Computed values

| Formula | Symmetry | Case | Method | Substitution energy E<sub>sub</sub> [eV] |
|---|---|---|---|---|
| tetragonal AsCaPPd<sub>2</sub> | I4mm, no. 107 | Si<sub>As</sub> defect, substituted fraction x = 1/9 | r2SCAN | -0.28 |